First-principles data

formula, system, theory, remark, result
low-density a-InGaZnO4 (ρ = 4.75 g/cm³), "O atom (bonded to 2 In and 1 Ga; 3.31 Å from the defect) at interstitial H (charge -1; as a hydroxyl; nearest metals In at 2.6 Å, Zn at 2.7 Å, In at 2.7 Å, Ga at 3.0 Å and Ga at 3.1 Å)", LAK on r²SCAN geometries, "such values missed their lab check; a learned potential made the glass; metals trap two of the electrons, and in HSE06 such forms are almost never as stable as charge +1", quadrupole coupling C_Q of ¹⁷O 5.02 MHz
H/Si(001)-(2×1) (fully covered apart from the reacting sites), "band of the symmetric Si-H stretch of SiH3 bonded to Ge (one mode per cell) at the reacting site after the step SiH3Cl(g) → SiH3* + Cl* (at the two atoms of one dimer (bare Ge and bare Ge)), computational cell 2.4 nm² in area", r²SCAN+rVV10, "not checked against measurements; this method's intensities are noisy on Si and Ge, and weak ones by twofold or more; the product may have lower forms", "infrared intensity (per cell, field normal to the surface) 15 km/mol"